First-principles data

At the optB88-vdW level, lead(IV) sulfide (PbS2) [Pnnm] shows a volume of 29 Å³/atom.

At the r2SCAN level, SrCaGa [P4/nmm] shows a volume of 34 Å³/atom.